Compound, Symmetry, Case, Functional, Remark, Result
amorphous In-Ga-Zn oxide (In:Ga:Zn = 1:1:4), -, "Zn atom (bonded to 4 O; 2.53 Å from the defect) at an O vacancy holding one H (charge +1; as H on metal; the missing O was bonded to 1 In and 3 Zn; nearest metals Zn at 1.7 Å, Zn at 1.9 Å, In at 2.2 Å, Zn at 2.5 Å and Ga at 3.6 Å)", r2SCAN meta-GGA, "not checked against measurements; a learned potential made the glass; without the cell's charged background, about 0.2 eV higher per unit of positive charge; with the core hole its sign may differ", initial-state Zn 1s binding-energy shift (relative to its element's mean in the defect-free film) 0.18 eV; initial-state Zn 1s binding-energy shift (relative to the same atom without the defect) 0.39 eV
single Fe atom on freestanding pristine monolayer InSe, -, where it lands, r²SCAN+rVV10, the spin state depends on the k-mesh, Hirshfeld moment of Fe 2.93 μB; net spin moment 4 μB
amorphous Al2O3 with 7.2 OH per nm², -, "reaction O-[C4H12NSi]* + Hf(NMe2)4 → O-Hf(NMe2)3* + [C4H12NSi]NMe2 (Hf(NMe2)4 = tetrakis(dimethylamido)hafnium) at a full inhibitor layer of bis(dimethylamino)dimethylsilane (bound by SiMe2(NMe2)2 + H* → SiC4H12N* + C2H7N; 1.8 per nm²), 1.11 nm² cell", optB88-vdW//r²SCAN+rVV10, not checked against measurements; one patch of a glass that a learned potential made; the slab has a lower form, reaction energy (from the separated reactants to the adsorbed products) 0.58 eV; reaction energy (from the separated reactants to the separated products) -0.32 eV
"In-Ga-Zn oxide (amorphous, 5:1:6 metal atomic ratio)", -, "Zn atom (bonded to 4 O; 3.73 Å from the defect) at interstitial H (charge +1; as a hydroxyl; nearest metals Zn at 2.4 Å, Zn at 2.4 Å, In at 2.5 Å, Zn at 2.8 Å and In at 2.9 Å)", HSE06 on r²SCAN geometries, such values missed their lab check; a learned potential made the glass, quadrupole coupling C_Q of ⁶⁷Zn -13.3 MHz
a-InZnO (In:Zn = 1:2), -, "Zn atom (bonded to 4 O; 3.95 Å from the defect) at an O vacancy (charge 0; the missing O was bonded to 3 In and 1 Zn; nearest metals In at 1.2 Å, Zn at 2.1 Å, In at 2.3 Å, In at 3.1 Å and In at 3.2 Å)", r2SCAN meta-GGA, not checked against measurements; a learned potential made the glass; the structure isn't a minimum in HSE06; with the core hole its sign may differ, initial-state Zn 1s binding-energy shift (relative to its element's mean in the defect-free film) 0.01 eV; initial-state Zn 1s binding-energy shift (relative to the same atom without the defect) 0.14 eV
monoclinic As2Se3, -, "oxygen-on-selenium substitution, on the 4e site with 2 As neighbours at a mean 2.41 Å, with the pure elements as reservoirs", r²SCAN+rVV10 with HSE06 band edges, a lower state may be missing; not checked against measurements, formation energy with Fermi level in mid gap -1.50 eV; most stable charge with Fermi level in mid gap 0.00 e
"one Mo atom on free-standing monolayer 1H-MoS2 with one S vacancy in the upper face, at 2% biaxial tension", -, -, HSE06+rVV10 on r²SCAN+rVV10 geometries, the same calculation in r2SCAN+rVV10 missed its lab check, "binding energy (at its deepest site, against the free atom, positive if bound) 4.06 eV; energy relative to an adatom on the pristine sheet (at its deepest site) -2.58 eV"
oxygen vacancy with adjacent nitrogen substitution (2 N for 2 O) close to the interface of amorphous SiO2 on amorphous InGaZnO4 (model 2), -, 0.5 Å into the amorphous InGaZnO4 from interface 2, HSE06 hybrid DFT, one site in one model; this method missed its lab check, isotropic N-14 hyperfine coupling of the atom with the most spin (charge state +1) 30.6 MHz
gas-phase ion-pair formation e⁻ + Al(iBu)3 → Al(iBu)2⁻ + iBu⁺ (rearranged) + e⁻, -, -, ωB97M-V//ωB97X-D3(BJ), not checked against measurements, thermochemical threshold energy at 0 K 8.75 eV
wurtzite Al0.75Sc0.25N with Hf on 12.5% of the cation sites and compensating vacancies on 4.17% of the cation sites, -, "stress-free, one quasi-random Al28Sc12Hf6N48 cell", HSE06 hybrid DFT, not checked against measurements, lattice constant a 3.335 Å; lattice constant c 4.830 Å
otherwise adsorbate-free Ge(001)-2×1 at −1.5% in-plane strain, -, "reaction Cl* + H* → HCl(g) (recombinative desorption) at the two atoms of one dimer (Ge-Cl and Ge-H), 2.48 nm² cell", transition-state theory on r²SCAN+rVV10, this method missed its lab check on barriers; the products lie above the transition state, log10 of the rate constant of crossing the barrier in s⁻¹ (300 °C) -0.8; log10 of the rate constant of crossing the barrier in s⁻¹ (400 °C) 1.2; log10 of the rate constant of crossing the barrier in s⁻¹ (500 °C) 2.8
3C-SiC, F-43m, "potassium-on-silicon substitution, charge +1, 2 unpaired electrons, no free-carrier scattering", r²SCAN + T-matrix and Boltzmann transport, this method missed its lab check on dopants that give free carriers; the defect's scattering is probably a little low; leaves out scattering by the defect's spin or reorientation; may not be converged in the phonon mesh, lattice thermal conductivity at 300 K (1e17 defects/cm³) 501 W/(m K); lattice thermal conductivity at 300 K (1e18 defects/cm³) 476 W/(m K); lattice thermal conductivity at 300 K (1e19 defects/cm³) 381 W/(m K); lattice thermal conductivity at 300 K (1e20 defects/cm³) 207 W/(m K)
Au on Pt's site beside a vacancy of Se in free-standing monolayer 1T-PtSe2, -, -, r²SCAN+rVV10 + SOC, such values missed their lab check, transition level above valence band (+1/0) 0.13 eV; transition level below conduction band (+1/0) 1.27 eV; transition level relative to the vacuum level (+1/0) -5.62 eV; transition level above valence band (0/-1) 0.97 eV; transition level below conduction band (0/-1) 0.42 eV; transition level relative to the vacuum level (0/-1) -4.78 eV
fluorinated monoclinic HfO2(-111) surface at a F coverage of 18.3 nm⁻², -, "reaction Hf(CH3CN)* + CH3CN(g) → Hf(CH3CN)2* at a top Hf atom (originally bonded to already come out onto the surface, 6.3 Å from its site, and has 6 F), in a rebuilt form of the surface, 1.31 nm² cell", ωB97M-V//r²SCAN+rVV10, "not checked against measurements; the surface has many rebuilt forms, and lower ones may exist; the surface is metastable, as it has a lower form", reaction energy of the ligand's uptake -1.63 eV
CH3C(CH2)OH adsorbed on Co(0001), -, -, optB88-vdW//rev-vdW-DF2, the same calculation in rev-vdW-DF2 missed its lab check on binding energies, harmonic free energy of adsorption at 10 Pa (200 °C) 0.24 eV; harmonic free energy of adsorption at 10 Pa (300 °C) 0.52 eV; harmonic free energy of adsorption at 10 Pa (400 °C) 0.80 eV
amorphous Ga-Zn oxide (Ga:Zn = 5:1), -, "O atom (neighbours Ga at 1.84 Å (which has 4 O), Ga at 1.88 Å (4 O), Ga at 1.90 Å (5 O); 2.46 Å from the defect) at interstitial H (charge -1; as H on metal; nearest metals Ga at 1.6 Å, Ga at 2.1 Å, Ga at 3.0 Å, Ga at 3.1 Å and Zn at 3.3 Å)", r2SCAN meta-GGA, "not checked against measurements; a learned potential made the glass; usually not the lowest form at this charge; includes a lasting rearrangement of the glass; without the cell's charged background, about 0.2 eV higher per unit of positive charge; with the core hole its sign may differ", initial-state O 1s binding-energy shift (relative to its element's mean in the defect-free film) -0.22 eV; initial-state O 1s binding-energy shift (relative to the same atom without the defect) -0.79 eV
amorphous InGaZnO4 with 6.9 OH per nm², -, "reaction O-H* + O-SiH2(NEt2)* → (O)2SiH2* + HNEt2 (later ligand exchange; following O-H* + SiH2(NEt2)2 → O-SiH2(NEt2)* + HNEt2; the grafted Si is bonded to one O of the surface), 1.16 nm² cell", HSE06-D3(BJ)//r²SCAN+rVV10, not checked against measurements; may be largely strain; one patch of a glass that a learned potential made, "reaction energy (to the separated products) 1.68 eV; reaction energy (to the adsorbed products, before desorption) 0.68 eV; desorption energy of the gaseous product 1.00 eV"
Y-doped antipolar orthorhombic Pbca Hf0.5Zr0.5O2 with 6.25% Y on the cation sites and 1.56% charge-compensating O vacancies on the O sites, -, "clamped to the polar phase's (111) plane at -1% biaxial strain, in its own lowest orientation, one quasi-random Hf15Zr15Y2O63 cell", HSE06 on r²SCAN+rVV10 geometries, not checked against measurements, highest filled level relative to the polar Pca21 film's (aligned at the anions) -0.10 eV; lowest empty level relative to the polar Pca21 film's (aligned at the anions) 0.00 eV
gaseous GaCl2(NCO), -, -, PBE0-D3(BJ), -, Ga-Cl distance (centre to ligand) 2.104 Å; Ga-N distance (centre to ligand) 1.802 Å; intrinsic atomic orbital charge on the central Ga 0.97 e; Bader charge on the central Ga 1.70 e
gaseous Re(NH2), -, name: amidorhenium, PBE0-D3(BJ)//ωB97X-D3(BJ), "not checked against measurements; includes a large, rough spin-orbit shift; a structure keeps a stray imaginary mode", anion vertical detachment energy 0.74 eV
gaseous Ir4F20 in the saturated vapor over solid Ir4F20, -, "molecular crystal, space group P21/c, 2 formula units per primitive cell, hypothetical packing copied from the Rh analogue", PBE0-D4//rev-vdW-DF2, the same calculation in rev-vdW-DF2 missed its lab check on differences between like compounds; melting and decomposition are ignored; the crystal's vibrations may need more k-points, mole fraction (at the temperature where the vapor pressure is 1 Torr) 1
InP model cluster InCl2(H2O)-PH2 at the second intermediate of its indium–phosphorus bond cleavage by HBr in aqueous medium, -, "3 further explicit waters, etchant at 1 mol/L, its parts already together, a path on which the metal first binds the new group; at this point: with the bond whole and a new group other than water on the metal", B3LYP-D4/C-PCM, -, In-P distance (bond to the leaving group) 2.708 Å; In-Br distance (new bond) 2.642 Å; angle between the new bond and the bond to the leaving group 89 degrees
two-atom system of uncharged Cu and Rb in free space, -, "lowest electronic state found, relative to the separate atoms", scalar-relativistic CCSD(T), not checked against measurements, interaction energy (0.35 Å apart) 4717.8 eV; interaction energy (0.4 Å apart) 3281.1 eV; interaction energy (0.45 Å apart) 2359.1 eV; interaction energy (0.5 Å apart) 1718.4 eV; interaction energy (0.6 Å apart) 969.7 eV; interaction energy (0.7 Å apart) 548.6 eV
"ZrO2 in the tetragonal P42/nmc structure with Sr replacing 3.12% of the cations, charge-balanced by vacancies on 1.56% of the O sites", -, "clamped to the polar phase's (111) plane at 0% biaxial strain, in its own lowest orientation, one quasi-random Zr31SrO63 cell", r2SCAN meta-GGA, the same calculation in r2SCAN+rVV10 missed its lab check, "mean static permittivity (at fixed strain) 52.7; static permittivity normal to the film (at fixed strain, with its fourfold axis at about 55° to the film's normal) 51.4; lowest principal static permittivity (at fixed strain) 20.9; middle principal static permittivity (at fixed strain) 68.0; highest principal static permittivity (at fixed strain) 69.1"